Simulation summary

DFT (r2SCAN) predicts that Ca at the Σ3 symmetric tilt boundary with (111) boundary plane and [1-10] tilt axis in fcc Cu (solute swapped for a Cu atom 2.1 Å from the plane of the boundary, one per 0.66 nm² of boundary area) (remark: this method missed its lab check) has an energy of the segregated solute minus that of the solute on a substitutional site in bulk Cu of 0.07 eV.